With DFT-r2SCAN, we obtain for Ta₅VSn₆ (space group C2/m, No. 12) a formation energy of 0.02 eV per atom.
Calculations on MoTiAl₂ (space group P4/mmm, No. 123) with DFT-HSE06 (remark: doubtful: differences from other cells or methods may come from unequal k-meshes, smearings or other settings; without LO-TO splitting) yield a highest zone-center phonon frequency of 360 cm⁻¹.
With DFT-HSE06, we obtain for NbAuIn₂ (space group P4/mmm, No. 123) a formation energy of -0.14 eV per atom.
Calculations on PtSnSeS₂ (space group C2/m, No. 12) (-2.25% (010) biaxial strain) with r2SCAN+rVV10 yield a lowest optical phonon at the zone centre (negative if imaginary) of 31.32 cm⁻¹.